Computed values

## Mn2CdZn (P4/mmm)
LDA (VWN) results
total magnetic moment per atom: 1.58 Bohr magnetons per atom

## Fe2CS (Pmc2_1)
SCAN results
total magnetic moment per atom: 0.23 Bohr magnetons per atom

## Ba2Y2Fe4O11 (Cmmm)
r2SCAN meta-GGA results
total magnetic moment per atom: 0.00 Bohr magnetons per atom

## MnFe2Pd3 (P4/mmm)
SCAN results
total magnetic moment per atom: 1.92 Bohr magnetons per atom